Calculated properties

tetragonal TaWMo(100) surface [No. 107], film thickness 12.7 Å / r2SCAN+SOC / work function 4.16 eV
rhombohedral TaNi3(0001) surface [No. 166], film thickness 12.8 Å / SCAN+rVV10 (remark: doubtful: it includes the strain energy of another functional's geometry) / surface energy 2.62 J/m2
rhombohedral RhPt4(10-11) surface [No. 166], film thickness 7.1 Å / DFT (PBEsol) / work function 5.63 eV
monoclinic Bi3SeS3 [No. 11], Sb_Se defect, 1 out of 4 / OFR2 (remark: doubtful) / substitution energy 0.58 eV
monoclinic ordered W0.5Mo0.5S0.5Se1.5 [No. 11], V_W^{0} defect, 24-atom simulation cell / rVV10 / calculated gap between filled and empty levels 0.000 eV
tetragonal Sc2PdAg(110) surface [No. 123], film thickness 14.1 Å / hybrid DFT (HSE06) / calculated band gap 0.00 eV
triclinic ordered Cd0.5Hg0.5VO3 [No. 1] / r2SCAN+D3(BJ) / bulk modulus 55 GPa
monoclinic Ag2CdSiSe3Te [No. 8], Ga_Cd defect, 1 out of 4 / DFT (r2SCAN) / calculated gap between filled and empty levels 0.000 eV
monoclinic RhPtCu2 [No. 8] / DFT (PBEsol) / density of states within about 0.4 eV of the Fermi level 0.974 states/eV per atom
hexagonal Mo3Cr2N5 [No. 187], C_i^{0} defect, 40-atom simulation cell / r2SCAN+rVV10 / density of states within about 0.4 eV of the Fermi level 0.618 states/eV per atom
Zr3TiTe8 [C2/m], neutral Te vacancy (site 3 of 4), 24-atom cell, from the pure elements / r2SCAN+SOC (remark: doubtful: it includes the strain energy of another functional's geometry) / formation energy 2.90 eV
monoclinic Ag3AuSn [No. 8] / DFT (r2SCAN) (remark: doubtful) / energy of mixing from Ag4Sn and Au4Sn in the I4/m structure -38.60 meV/atom
orthorhombic Ag5In2Sn [No. 47], V_Ag^{0} defect (site 2 of 4), 32-atom supercell, elemental reference states / hybrid DFT (HSE06) (remark: doubtful: it includes the strain energy of another functional's geometry) / formation energy 0.17 eV
Ni2Cu4Al [R3m], (11-20) surface, 5.1 Å film / DFT (PBEsol) / calculated band gap 0.00 eV
hcp metallic silver, Li_Ag defect, 2.78% Li doping / DFT (r2SCAN) / density of states within about 0.4 eV of the Fermi level 0.265 states/eV per atom
orthorhombic SrIrIn2Ga2 [No. 51], V_Ir^{0} defect, 24-atom supercell, elemental reference states / hybrid DFT (HSE06) (remark: doubtful: it includes the strain energy of another functional's geometry) / formation energy 2.37 eV